First-principles data

With transition-state theory on ωB97M-V//r²SCAN+rVV10, we obtain for tricarbonyl(trimethylenemethane)ruthenium adsorbed on a full inhibitor layer of butanoic acid (bound by nPrCOOH + OH* → C4H7O2* + H2O; 3.4 per nm²), less one molecule per cell, on a-SiO2 (4.1 OH/nm²) (slab cell with a surface area of 1.45 nm²) (remark: not checked against measurements; one patch of a glass that a learned potential made; the slab has a lower form; with estimated vibrations) an Ea(molecular desorption, 250 °C) in the Arrhenius rate law of 0.55 eV, a log10(k_des/s⁻¹) for molecular desorption at 150 °C of 11.0 and a log10(k_des/s⁻¹) for molecular desorption at 250 °C of 12.3.
With transition-state theory on r²SCAN+rVV10, we obtain for MoO2Cl2 adsorbed on a full inhibitor layer of aniline (bound by aniline → C6H6N* + ½ H2; 2.6 per nm²) on bare Mo(110) surface (slab cell with a surface area of 1.54 nm²) (remark: not checked against measurements; the adsorbed precursor is ionized, so this holds only at about one per cell; with estimated vibrations) an Ea(molecular desorption, 400 °C) in the Arrhenius rate law of 1.01 eV, a log₁₀ of the Arrhenius prefactor for desorption of the intact molecule, in s⁻¹, at 400 °C of 16.4, a log10(k_des/s⁻¹) for molecular desorption at 250 °C of 6.7, a log10(k_des/s⁻¹) for molecular desorption at 400 °C of 8.9 and a log10(k_des/s⁻¹) for molecular desorption at 550 °C of 10.3.
With transition-state theory on optB88-vdW//r²SCAN+rVV10, we obtain for HfI4 adsorbed on a full inhibitor layer of aniline (bound by aniline → C6H6N* + ½ H2; 2.0 per nm²) on bare W(110) surface (slab cell with a surface area of 1.48 nm²) (remark: not checked against measurements; the inhibitors move aside, over an unknown barrier; with estimated vibrations) an Ea(molecular desorption, 250 °C) in the Arrhenius rate law of 2.68 eV, a log10(k_des/s⁻¹) for molecular desorption at 150 °C of -13.1, a log10(k_des/s⁻¹) for molecular desorption at 250 °C of -7.0 and a log10(k_des/s⁻¹) for molecular desorption at 350 °C of -2.9.
With transition-state theory on rev-vdW-DF2//r²SCAN+rVV10, we obtain for MoO2Cl2 adsorbed on a full inhibitor layer of trimethoxy(propyl)silane (bound by Si(nPr)(OMe)3 + H* → SiC5H13O2* + CH4O; 2.5 per nm²), less one molecule per cell, on a-HfO2 (6.7 OH/nm²) (slab cell with a surface area of 1.19 nm²) (remark: not checked against measurements; one patch of a glass that a learned potential made; with estimated vibrations) an Ea(molecular desorption, 400 °C) in the Arrhenius rate law of 1.27 eV, a log10(k_des/s⁻¹) for molecular desorption at 250 °C of 5.0, a log10(k_des/s⁻¹) for molecular desorption at 400 °C of 7.7 and a log10(k_des/s⁻¹) for molecular desorption at 550 °C of 9.4.
With transition-state theory on rev-vdW-DF2//r²SCAN+rVV10, we obtain for MoF6 adsorbed on a full inhibitor layer of butanethiol (bound by BuSH → C4H9S* + ½ H2; 5.6 per nm²) on pristine (100) surface of TiN (slab cell with a surface area of 1.78 nm²) (remark: not checked against measurements; its electronic state is in doubt; the adsorbed precursor is ionized, so this holds only at about one per cell; the reference layer relaxed to a lower form; with estimated vibrations) an Ea(molecular desorption, 400 °C) in the Arrhenius rate law of 0.60 eV, a log10(k_des/s⁻¹) for molecular desorption at 250 °C of 9.5, a log10(k_des/s⁻¹) for molecular desorption at 400 °C of 10.9 and a log10(k_des/s⁻¹) for molecular desorption at 550 °C of 11.6.
With transition-state theory on optB88-vdW//r²SCAN+rVV10, we obtain for MoO2Br2 adsorbed on amorphous MoO3 with 4.1 OH per nm² (a model of molybdenum's native oxide) (1.46 nm² cell) (remark: not checked against measurements; one patch of a glass that a learned potential made) an Ea(molecular desorption, 250 °C) in the Arrhenius rate law of 0.88 eV, a log10(k_des/s⁻¹) for molecular desorption at 150 °C of 7.2, a log10(k_des/s⁻¹) for molecular desorption at 250 °C of 9.2, a log10(k_des/s⁻¹) for molecular desorption at 350 °C of 10.6 and a log10(k_des/s⁻¹) for molecular desorption at 450 °C of 11.5.
Calculations on butanethiol adsorbed on β-Si3N4(0001) with 6.0 Si-H/nm² and 6.0 NH/nm² (slab cell with a surface area of 1.50 nm²) with transition-state theory on ωB97M-V//r²SCAN+rVV10 (remark: not checked against measurements) yield an Ea(molecular desorption, 250 °C) in the Arrhenius rate law of 0.52 eV, a log10(k_des/s⁻¹) for molecular desorption at 150 °C of 10.4, a log10(k_des/s⁻¹) for molecular desorption at 250 °C of 11.7, a log10(k_des/s⁻¹) for molecular desorption at 350 °C of 12.4 and a log10(k_des/s⁻¹) for molecular desorption at 450 °C of 13.0.
With transition-state theory on rev-vdW-DF2//r²SCAN+rVV10, we obtain for H2 adsorbed on a full inhibitor layer of iodoethane (bound by EtI + H* → C2H5* + HI; 4.5 per nm²) on a-Al2O3 (7.2 OH/nm²) (slab cell with a surface area of 1.11 nm²) (remark: r2SCAN+rVV10 missed its lab check on layers' densities and losses; one patch of a glass that a learned potential made; the slab has a lower form) an Ea(molecular desorption, 250 °C) in the Arrhenius rate law of 0.02 eV, a log10(k_des/s⁻¹) for molecular desorption at 150 °C of 12.9, a log10(k_des/s⁻¹) for molecular desorption at 250 °C of 13.0, a log10(k_des/s⁻¹) for molecular desorption at 350 °C of 13.0 and a log10(k_des/s⁻¹) for molecular desorption at 450 °C of 13.0.
Calculations on tetrakis(dimethylamido)hafnium adsorbed on a full inhibitor layer of methoxytrimethylsilane (bound by SiMe3(OMe) → SiC4H11O* + ½ H2; 2.5 per nm²), less one molecule per cell, on bare Ru(0001) surface (slab cell with a surface area of 1.57 nm²) with transition-state theory on optB88-vdW//r²SCAN+rVV10 (remark: not checked against measurements; with estimated vibrations) yield an Ea(molecular desorption, 250 °C) in the Arrhenius rate law of 1.21 eV, a log10(k_des/s⁻¹) for molecular desorption at 150 °C of 9.1 and a log10(k_des/s⁻¹) for molecular desorption at 250 °C of 11.9.
Calculations on tetrakis(dimethylamido)zirconium adsorbed on hydroxylated monoclinic ZrO2(-111), with 4.5 bridging OH per nm² (1.33 nm² cell) with transition-state theory on rev-vdW-DF2//r²SCAN+rVV10 (remark: not checked against measurements; includes a rearrangement of the surface) yield an Ea(molecular desorption, 250 °C) in the Arrhenius rate law of 2.29 eV, a log10(k_des/s⁻¹) for molecular desorption at 150 °C of -1.7, a log10(k_des/s⁻¹) for molecular desorption at 250 °C of 3.5, a log10(k_des/s⁻¹) for molecular desorption at 350 °C of 7.0 and a log10(k_des/s⁻¹) for molecular desorption at 450 °C of 9.5.
Calculations on HfCl4 adsorbed on a full inhibitor layer of acetic acid (bound by AcOH → C2H3O2* + ½ H2; 6.7 per nm²) on bare Cu(111) (1.48 nm² cell) with transition-state theory on r²SCAN+rVV10 (remark: not checked against measurements; the inhibitors move aside, over an unknown barrier; with estimated vibrations) yield an Ea(molecular desorption, 250 °C) in the Arrhenius rate law of 0.94 eV, a log₁₀ of the Arrhenius prefactor for desorption of the intact molecule, in s⁻¹, at 250 °C of 16.0, a log10(k_des/s⁻¹) for molecular desorption at 150 °C of 4.7, a log10(k_des/s⁻¹) for molecular desorption at 250 °C of 6.9 and a log10(k_des/s⁻¹) for molecular desorption at 350 °C of 8.3.
With transition-state theory on optB88-vdW//r²SCAN+rVV10, we obtain for MoO2Cl2 adsorbed on a full inhibitor layer of butanethiol (bound by BuSH + OH* → C4H9S* + H2O; 5.2 per nm²), less one molecule per cell, on a-InGaZnO4 (6.9 OH/nm²) (slab cell with a surface area of 1.16 nm²) (remark: not checked against measurements; one patch of a glass that a learned potential made; the slab has a lower form; with estimated vibrations) an Ea(molecular desorption, 400 °C) in the Arrhenius rate law of 0.51 eV, a log10(k_des/s⁻¹) for molecular desorption at 250 °C of 12.0 and a log10(k_des/s⁻¹) for molecular desorption at 400 °C of 13.1.
With transition-state theory on rev-vdW-DF2//r²SCAN+rVV10, we obtain for MoCl5 adsorbed on clean (010) surface of orthorhombic NiSi (Pnma, b < a and b < c) (slab cell with a surface area of 1.13 nm²) (remark: not checked against measurements; the slab has a lower form) an Ea(molecular desorption, 250 °C) in the Arrhenius rate law of 3.72 eV, a log10(k_des/s⁻¹) for molecular desorption at 150 °C of -25.4, a log10(k_des/s⁻¹) for molecular desorption at 250 °C of -16.9, a log10(k_des/s⁻¹) for molecular desorption at 350 °C of -11.2 and a log10(k_des/s⁻¹) for molecular desorption at 450 °C of -7.1.